monoclinic Sc6In2GaS3 [C2/m] | LDA (remark: doubtful: it includes the strain energy of another functional's geometry) | mixing energy relative to Sc2InS and Sc2GaS in the R-3m structure: 16.36 meV/atom